First-principles data

Q: What does DFT-HSE06 give for Sr8MgIn2 in Immm?
A: The DOS within ~0.4 eV of E_F is 0.660 states/eV per atom.

Task: estimate the DFT-r2SCAN result for the neutral point defect V(Ni) (site 3 of 4) in Ni9InSn2 in P4/mmm (supercell of 48 atoms).
Answer: DOS within ~0.4 eV of E_F 0.733 states/eV per atom, electron spin polarization in an energy window around E_F -29.95 % and largest single-site spin moment (m_max) 0.355 μB

Q: What does DFT-HSE06 give for the neutral point defect V(Sc) (site 2 of 2) in Sc4SnC2Se in P-6m2 (supercell of 32 atoms) (remark: doubtful: the average over energy may be far from the value at the Fermi level itself, and can even change the other way)?
A: The DOS within ~0.4 eV of E_F is 0.188 states/eV per atom.

Q: What does BLYP give for the neutral point defect Hf(i) in Hf3Zr3NbN8 in R-3m (supercell of 30 atoms)?
A: The DOS within ~0.4 eV of E_F is 0.293 states/eV per atom.